First-principles data

TiN [Fm-3m], constant hydrostatic P = −2 GPa, tension ∥ [100], other σij relaxed, σ and ε referenced to the state under P alone / r2SCAN meta-GGA / Ti-N bond length (most elongated bond of this type) under a tensile strain of 0%: 2.121 angstrom / Ti-N bond length (most elongated bond of this type) under a tensile strain of 1%: 2.142 angstrom / Ti-N bond length (most elongated bond of this type) under a tensile strain of 2.5%: 2.174 angstrom / Ti-N bond length (most elongated bond of this type) under a tensile strain of 5%: 2.227 angstrom / Ti-N bond length (most elongated bond of this type) under a tensile strain of 7.5%: 2.280 angstrom